Q: What does rev-vdW-DF2 give for Sc2Pd2Sn(100) surface in P4/mbm, tetragonal (15.0 Å thick layer)?
A: The calculated band gap is 0.00 eV.

Task: estimate the PBEsol result for Sr5CaO6(010) surface in C2/m, monoclinic (5.4 Å thick layer).
Answer: ionization energy 2.77 eV

Q: What does vdW-DF-C09 give for Ge substituting for In in BaCa2Mg2In2 in R-3m (1 in 8) (remark: doubtful: it includes the strain energy of another functional's geometry)?
A: The substitution energy is -0.55 eV.

Q: What does MS-PBEl give for Pd3In(0001) surface in P63/mmc, hexagonal (15.9 Å thick layer)?
A: The work function is 4.68 eV.

Task: estimate the r2SCAN result for Fe4PtNi in P2/m, monoclinic.
Answer: density of states within about 0.4 eV of the Fermi level 0.682 states/eV per atom, spin polarisation near the Fermi level -59.24 % and largest spin moment on one atom 2.901 μB

Task: estimate the r2SCAN result for K2FeRuO6 in R-3m, rhombohedral.
Answer: lattice constant a 5.461 Å, lattice constant c 26.99 Å, density 4.731 g/cm³, mean distance to the nearest neighbour 2.049 Å and mean distance from Fe to its 6 nearest neighbours 1.970 Å

In the lab, undoped PbS (cubic, Fm-3m) shows a band gap of 0.41 eV (298 K).
Task: estimate the GW (G0W0@r²SCAN) result for a selenium-on-lead substitution in galena (lead sulfide) (1 out of 16) (remark: doubtful).
Answer: calculated widest gap near the Fermi level 0.283 eV and calculated gap between filled and empty levels 0.283 eV

Q: What does PBEsol give for ordered ScSe0.5S0.5(11-20) surface in P63/mmc, hexagonal (3.7 Å thick layer)?
A: The surface energy is 0.95 J/m2.

Q: What does PBEsol give for the (010) surface of Au6CuAl2 in Fmmm (11.2 Å film)?
A: The work function is 4.71 eV.

Q: What does rVV10 give for a freestanding sheet of V2Sn3Se10 in C2/m, monoclinic (number of layers: 1)?
A: The net magnetic moment is 0.10 μB/atom.

Task: estimate the WC result for Na2PtO3 in C2/m, monoclinic.
Answer: calculated band gap 1.43 eV

Q: What does PBEsol give for the (110) surface of Fe3CoPt4 in P4/mmm (9.5 Å film)?
A: The density of states within about 0.2 eV of the Fermi level is 0.953 states/eV per atom, the spin polarisation near the Fermi level is -56.22 % and the largest spin moment on one atom is 3.138 μB.

Task: estimate the rev-vdW-DF2 result for ordered NbW0.5Mo0.5Se4 in P3m1, trigonal.
Answer: density of states within about 0.4 eV of the Fermi level 0.395 states/eV per atom

Task: estimate the optPBE-vdW result for ordered Ba0.5Sr0.5AuP in I-4m2, tetragonal.
Answer: density of states within about 0.4 eV of the Fermi level 0.278 states/eV per atom

Task: estimate the optB88-vdW result for Sr2MnO3F(100) surface in P4/nmm, tetragonal (7.6 Å thick layer) (remark: not the ground state).
Answer: ionization energy 3.49 eV

Task: estimate the PBEsol result for a copper-on-palladium substitution in Ca5Pd2Ge in Fmmm, orthorhombic (1 out of 8).
Answer: substitution energy 1.27 eV

Q: What does WC give for a neutral Pd vacancy (site 3 of 5) in PtPd12Bi3 in P4/mmm (32-atom cell)?
A: The density of states within about 0.4 eV of the Fermi level is 0.777 states/eV per atom.

Task: estimate the r2SCAN result for a sodium-on-indium substitution in wurtzite indium arsenide in P63mc, hexagonal (1 out of 18) (remark: doubtful: the moment doesn't fit the electron count, so bands are partly filled on this k-mesh).
Answer: net spin moment of the cell 0.750 μB and largest spin moment on one atom 0.126 μB

Q: What does HSE06 give for La2Ni4AgP3 in P-4m2, tetragonal?
A: The density of states within about 0.4 eV of the Fermi level is 0.344 states/eV per atom.

Task: estimate the rev-vdW-DF2 result for LaPdHg(10-10) surface in P-62m, hexagonal (20.0 Å thick layer).
Answer: work function 3.38 eV

Q: What does LDA give for a (101)-oriented film of SrRuGa (with a thickness of about 8 Å, orientation given in the ordered crystal's own axes)?
A: The work function is 3.92 eV.

Task: estimate the r²SCAN+rVV10 result for CrCdO6I in P312, trigonal (remark: not the ground state).
Answer: calculated widest gap near the Fermi level 0.811 eV and calculated gap between filled and empty levels 0.811 eV

Q: What does MACE-MPA-0 (machine-learned potential) give for MoCoGa in F-43m, cubic?
A: The longitudinal speed of sound in a polycrystal is 5.735 km/s, the transverse speed of sound in a polycrystal is 2.772 km/s and the elastic Debye temperature is 375.9 K.

Task: estimate the PBEsol result for ZrRuFeSn(110) surface in F-43m, cubic (11.1 Å thick layer).
Answer: density of states within about 0.2 eV of the Fermi level 0.728 states/eV per atom, spin polarisation near the Fermi level -45.58 % and largest spin moment on one atom 1.760 μB

Task: estimate the r2SCAN result for a neutral Ga vacancy (site 2 of 4) in Y2AgGa9 in P4/mmm (24-atom cell).
Answer: density of states within about 0.4 eV of the Fermi level 0.350 states/eV per atom

Q: What does HSE06+D3 give for a freestanding sheet of GeGaSbSe in P3m1, trigonal (2-layer stack)?
A: The mean distance to the nearest neighbour is 2.495 Å, the height between the outermost atoms is 12.94 Å and the mean spacing of the layers is 8.189 Å.

Q: What does AM05 give for Mg2ZrTiO6 in R3?
A: The volume is 10.9 Å³/atom.

Q: What does BLYP give for an aluminum-on-cobalt substitution (next to 6 Co, 3 Cu and 3 Ni) in Co4NiCu in R3, rhombohedral (1 out of 16)?
A: The density of states within about 0.4 eV of the Fermi level is 1.093 states/eV per atom, the spin polarisation near the Fermi level is -64.84 % and the largest spin moment on one atom is 1.602 μB.

Task: estimate the r²SCAN+D3(BJ)-ATM result for MgVO2 in C2/m.
Answer: calculated widest gap near the Fermi level 1.556 eV and calculated gap between filled and empty levels 1.556 eV

Q: What does HSE06 give for a (100)-oriented film of LaIrGeN (approximately 10 Å thick, indexed in the ordered unit cell, with Co on the outermost Ir sites) (remark: doubtful: the cells may be in different spin or electronic states, so their differences needn't come from the stated change)?
A: The density of states within about 0.2 eV of the Fermi level is 0.199 states/eV per atom, the spin polarisation near the Fermi level is 18.56 % and the largest spin moment on one atom is 1.470 μB.

Task: estimate the PBEsol result for ScV2 in I4/mmm, tetragonal.
Answer: elastic Debye temperature 432.3 K

Q: What does PBEsol give for Tl2PdClBr3 in Amm2?
A: The bulk modulus is 16 GPa.